{"formula": "MoO₂Br₂ on Si-terminated tetragonal MoSi₂(112) with 6.5 preadsorbed Br atoms per nm²", "case": "supercell area of 1.24 nm²", "xc": "RPBE//rev-vdW-DF2", "remark": "the same calculation in rev-vdW-DF2 missed its lab check on clean surfaces; the surface itself rearranges; it may split as it lands; the layer has a lower arrangement that the search missed", "adsorption energy E_ads (negative = bound) [eV]": 0.84}
{"formula": "HNMe2 adsorbed on bare rutile GeO2(110)", "case": "undissociated, 0.93 molecules/nm²", "xc": "r2SCAN+rVV10", "remark": "depends on the slab's thickness", "adsorption energy (negative if bound) [eV]": -2.38}
{"formula": "SiH3(NMe2) adsorbed on zinc-blende ZnS(110), with one H2S for each top Zn, a third of them split into SH and H", "case": "undissociated, 0.82 molecules/nm²", "xc": "rev-vdW-DF2//r2SCAN+rVV10", "remark": "not checked against measurements; the surface is metastable, as it has a lower form; at best metastable, as a reacted form is lower in r2SCAN+rVV10", "adsorption energy (negative if bound) [eV]": -0.51}
{"formula": "TiI₄ adsorbed on the clean m-HfO₂(-111) surface", "case": "undissociated, 0.76 molecules/nm²", "xc": "rev-vdW-DF2//r2SCAN+rVV10", "remark": "not checked against measurements; at best metastable, as a reacted form is lower in r2SCAN+rVV10", "adsorption energy (negative if bound) [eV]": -2.67}
{"formula": "ScCp3 adsorbed on Al/Sc-terminated Al3Sc(111) precovered with 6.9 CH3 per nm²", "case": "supercell area of 2.03 nm²", "xc": "rev-vdW-DF2", "remark": "this method missed its lab check on clean surfaces", "adsorption energy E_ads (negative = bound) [eV]": -0.60}
{"formula": "Mo(C₆H₆)₂ on Si(100)(2×1) with a single OH and a single H on each dimer, the OH groups aligned on one side of the row", "case": "undissociated, 0.85 molecules/nm²", "xc": "ωB97M-V//r2SCAN+rVV10", "remark": "not checked against measurements; the surface is metastable, as it has a lower form", "adsorption energy (negative if bound) [eV]": -0.98}
{"formula": "SiCl₄ adsorbed on Si-terminated PtSi(011) (axes b < a < c) carrying 10.1 preadsorbed Pt per nm²", "case": "supercell area of 1.58 nm²", "xc": "r2SCAN+rVV10//rev-vdW-DF2", "remark": "the same calculation in rev-vdW-DF2 missed its lab check on clean surfaces", "adsorption energy E_ads (negative = bound) [eV]": -0.81}
{"formula": "Si(OEt)4 adsorbed on GaN(0001), with NH2 on three in four of the top Ga atoms and NH3 on the rest", "case": "coverage 0.95 per nm², intact", "xc": "r2SCAN+rVV10", "remark": "not checked against measurements; the slab has an unscreened polarization field", "adsorption energy (negative if bound) [eV]": -0.88}
{"formula": "Ni(iPr-amd)2 adsorbed on Al-terminated Ni2Al3(10-11)", "case": "iPr-amd: N,N'-diisopropylacetamidinate", "xc": "rev-vdW-DF2", "remark": "this method missed its lab check; some starts fell apart, so it may be short-lived", "adsorption energy E_ads (negative = bound) [eV]": -5.19, "formation energy relative to Ni(s), CH₄(g), NH₃(g) and H₂(g) [eV]": 9.80}
{"formula": "CH3OH adsorbed on Ru(0001) precovered with 3.1 Me-amd per nm²", "case": "1.59 nm² cell, Me-amd: N,N'-dimethylacetamidinate", "xc": "rev-vdW-DF2", "remark": "this method missed its lab check on clean surfaces", "adsorption energy E_ads (negative = bound) [eV]": -0.29}
{"formula": "SiHCl₃–NiSi(010) adsorption system (nickel/silicon surface termination, Miller indices in the b < a < c setting)", "xc": "rev-vdW-DF2", "remark": "this method missed its lab check; some starts fell apart, so it may be short-lived", "adsorption energy E_ads (negative = bound) [eV]": -1.02, "formation energy E_f with respect to gaseous HCl, SiH₄ and H₂ [eV]": -3.44}
{"formula": "acetic acid adsorbed on α-cristobalite SiO2(101) with 4.9 Si-H per nm²", "case": "undissociated, 0.61 molecules/nm²", "xc": "rev-vdW-DF2//r2SCAN+rVV10", "remark": "not checked against measurements; at best metastable, as a reacted form is lower in r2SCAN+rVV10", "adsorption energy (negative if bound) [eV]": -0.34}